Calculated properties

[PBEsol on HSE06 geometries] alpha-GaN, Vac_Ga-Mn_Ga, charge 0, spin 5/2, about Cs symmetry, nucleus: Mn with 4 N at 1.72 to 1.98 Å, part of the defect and with the most spin (remark: transition-metal guests' couplings missed their lab check; may be spin-contaminated; not a gapped ground state in this method; the orbital term is left out, and may be large): ⁵⁵Mn isotropic hyperfine coupling constant = -51.8 MHz, dipolar part T of the ⁵⁵Mn hyperfine interaction (A∥ = a_iso + 2T) = -31.1 MHz